Simulation summary

- InGaZnO4 quenched into the amorphous state at 3 K ps⁻¹, O atom (neighbours Ga at 1.89 Å (which has 5 O), Ga at 2.04 Å (5 O), Zn at 2.10 Å (4 O), In at 2.23 Å (6 O)), defect-free quenched configuration #3, spectral broadening 1 eV, measured ZnO peak used as the energy calibration standard: LAK with a full core hole on r2SCAN geometries (remark: not checked against measurements; a learned potential made the glass) σ_peak (O K-edge absorption, 1st of 2 peaks) 1.25 Mb, σ_peak (O K-edge, 2nd of 2 peaks) 0.74 Mb